Simulation summary

1. 3C-SiC (F4̄3m), Siᵢ, 3C polytype, charge +3, spin 1/2, about C3v symmetry, nucleus: C with 5 Si at 1.82 to 2.02 Å, 1.82 Å from the atom with the most spin: HSE (remark: the cell is far too small for this state) principal ¹³C hyperfine coupling constant of smallest magnitude 63.5 MHz, intermediate-magnitude principal value of the ¹³C hyperfine tensor 63.5 MHz, A(¹³C) principal value (largest in magnitude) 64.0 MHz, core contribution to A_iso(¹³C) 1.94 MHz
2. cubic diamond (C), O_C-O_C, charge +1, spin 1/2, about Cs symmetry, nucleus: C with 4 C at 1.53 to 1.55 Å, 2.34 Å from the atom with the most spin: HSE principal ¹³C hyperfine coupling constant of smallest magnitude 27.3 MHz, intermediate-magnitude principal value of the ¹³C hyperfine tensor 27.9 MHz, A(¹³C) principal value (largest in magnitude) 37.5 MHz, core contribution to A_iso(¹³C) -2.57 MHz